GGA-PBEsol run on CaMnRhP2 in I-4m2 finished: density of states within about 0.2 eV of the Fermi level = 0.430 states/eV per atom, shear modulus (Hill average) = 88.53 GPa, Young's modulus (Hill average) = 212.7 GPa, elastic constant C11 = 283.6 GPa, elastic constant C12 = 95.50 GPa, elastic constant C13 = 60.73 GPa
GGA-PBEsol run on Co3Ga2Al2 in R-3m finished: lowest optical phonon at the zone centre (negative if imaginary) = 112.4 cm⁻¹
PET-OMat-S (machine-learned potential) run on Pd2Pt3Te in C2/m finished: volume = 16.7 Å³ per atom
GGA-PBEsol run on AlBN2 in P-4m2, (100) surface, 7.0 Å film finished: ionization potential = 5.58 eV
GGA-PBEsol run on TaLiNa2S4 in P-42m, #111, Zr_Ta, substitution level 1/4 finished: net spin moment of the cell = 1 μB, largest spin moment on one atom = 0.122 μB
DFT-LDA run on NaP in P212121, #19, (001) face, 15.1 Å thick finished: electron affinity = 1.76 eV
GGA-PBEsol run on InZnMoF6 in P312, #149, H_i×, 27 atoms per supercell finished: net spin moment of the cell = 8 μB, largest spin moment on one atom = 1.913 μB
r2SCAN meta-GGA run on PdZr2S4 in I41/amd, #141, Se_S, substitution level 1/16 finished: substitution energy = 0.48 eV
GGA-PBEsol run on Al2ZnTi3 in P4/mmm, #123 finished: volume = 15.4 Å³ per atom
HSE06 hybrid DFT run on Pd3Pt3Ge2Si in P3, #143, V_Ge× (3-fold site), 27-atom supercell, referenced to the pure elements (remark: doubtful: it includes the strain energy of another functional's geometry) finished: defect formation energy = 2.95 eV
r2SCAN meta-GGA run on L12 InPt3, (311) face, 4.8 Å thick finished: density of states within about 0.2 eV of the Fermi level = 0.956 states/eV per atom
HSE06+D3 run on GaInS2Se in Cmc21, #36, 2D sheet, 1 monolayer finished: mean distance to the nearest neighbour = 2.354 Å, height between the outermost atoms = 7.372 Å, lattice constant a = 3.852 Å, lattice constant b = 6.221 Å
GGA-PBEsol run on Ga2Mo2Hf in P4/mbm, #127, (100) face, 10.3 Å thick finished: work function = 4.42 eV
HSEsol run on TiAg4 in I4/m, (100) surface, 16.1 Å film finished: work function = 4.36 eV
evGW0@r²SCAN run on CsBH4 in F-43m, #216, (001) face, 7.2 Å thick (remark: doubtful) finished: calculated smallest direct gap = 9.439 eV
r2SCAN meta-GGA run on ordered Rb0.5K0.5HI2 in I422, #97 finished: bulk modulus = 10 GPa
HSE06 hybrid DFT run on AuYSrSe2S in Pm, #6 finished: volume = 25.4 Å³ per atom
GGA-PBEsol run on Co4Ni in I4/m, (110) surface, 7.7 Å film finished: work function = 4.37 eV
r2SCAN meta-GGA run on Ru2CaBGe2 in P4/mmm, #123 finished: lattice constant a = 4.148 Å, lattice constant c = 5.508 Å
DFT-LDA run on BiSc3S6 in P21/m, #11 finished: energy of formation = -1.77 eV per atom
MACE-MPA-0 (machine-learned potential) run on Co4Rh2Ir in C2/m, #12, Ni_Rh, substitution level 1/10 finished: substitution energy = -0.06 eV
HSE06 hybrid DFT run on MnMo5Nb6 in Immm, #71, (001) face, 20.2 Å thick finished: work function = 4.60 eV
r²SCAN+D3(BJ) run on 1T-VSe2 in P-3m1, Sn substituting for V, 1 in 9 (remark: not the ground state; doubtful) finished: density of states within about 0.4 eV of the Fermi level = 0.635 states/eV per atom
r²SCAN+D3(BJ) run on Ir2Ti3Ge3 in P-62m, #189, Al_Ge, substitution level 1/9 finished: substitution energy = 0.02 eV